PBEsol+DMFT gives Sc2TaNbN4O2 (Pm) a maximum long-time d-shell magnetic moment in the paramagnetic phase of 0.037 Bohr magnetons and a largest instantaneous d-shell magnetic moment of 1.479 Bohr magnetons.

vdW-DF-C09 predicts that SrMg6Zn4 (P-6m2) has a density of states N(E) averaged over approximately EF ± 0.4 eV of 0.373 states/eV per atom.

r2SCAN+rVV10 gives ordered GeSe0.25Te0.75 (Pm) (-0.8% uniaxial deformation along [100]) a maximum first-shell Te–neighbour separation r_max of 3.311 Å and a mean transverse strain ε_trans of 0.171 %.

GGA-PBEsol gives Co3Pd4Ni (Pmm2) (uniaxial [010] strain of +1%, laterally clamped) a density of states N(E) averaged over approximately EF ± 0.2 eV of 1.193 states/eV per atom, a spin polarization ratio near the Fermi energy of -77.02 %, a maximum spin magnetic moment on a single atom of 2.001 Bohr magnetons, an energy difference ΔE with respect to the unstrained lattice of 1.452 meV/atom and a uniaxial stress (tension positive) of 3.479 GPa.

r2SCAN+rVV10 predicts that TiPt2S2Se4 (P3m1) (at a pressure of 0.5 GPa) has a C33 of 34.09 GPa, a C44 of 20.48 GPa and a νH of 0.244.

PBEsol+DMFT predicts that dicalcium ruthenate (Ca2RuO4) (Cmce) (at a pressure of 4 GPa) has a maximum long-time d-shell magnetic moment in the paramagnetic phase of 1.143 Bohr magnetons, a largest instantaneous d-shell magnetic moment of 1.823 Bohr magnetons and a quasiparticle mass renormalization of 2.712.

GFN1-xTB (tight binding) predicts that GeSi7 (P-4m2) has a bulk modulus of 83 GPa.

GGA-PBEsol predicts that Cs2PdHg2Cl8 (C2/m) has a heat of formation of -1.10 eV per atom.

r2SCAN+rVV10 gives Pb5Te2I6 (C2/m) a harmonic mean of the directional hole effective masses of 1.198 mₑ.

r²SCAN gives MnPd8 (I4/mmm) (-1.5% biaxial strain in the (110) plane, other dimensions held) (remark: doubtful) an energy difference ΔE with respect to the unstrained lattice of 8.313 meV/atom.

LDA predicts that V3MoC4 (Imma) has a density of states N(E) averaged over approximately EF ± 0.4 eV of 0.583 states/eV per atom.

SCAN gives MnNbZn4 (F-43m) a net magnetic moment μ of 0.12 μB/atom.

r²SCAN gives Mg7MnO8 (P4/mmm) (+1% uniaxial strain along [110]) an onset of the high-absorption region (α ≥ 10/μm) of 5.630 eV, a reflectance R at λ = 589 nm of 7.894 %, a n at 589 nm of 1.782, an optical extinction coefficient at a wavelength of 589 nm of 0.000, a n at 193 nm of 2.067 and an optical extinction coefficient at a wavelength of 193 nm of 0.300.

r²SCAN predicts that CaAg2SnTe4 (I-42m) has a harmonic mean of the directional hole effective masses of 0.376 mₑ.

r2SCAN+D3(BJ) predicts that W2MoSe4Te2 (P3m1) ((0001) in-plane biaxial strain of +1.5%, no out-of-plane cell relaxation) (remark: doubtful) has a harmonic mean of the directional hole effective masses of 1.106 mₑ.

PET-OMat-S (machine-learned potential) gives Sr3CdSb2O9 (P-3m1) a lowest Γ-point phonon frequency excluding acoustic modes (imaginary reported as negative) of -161.5 cm^-1.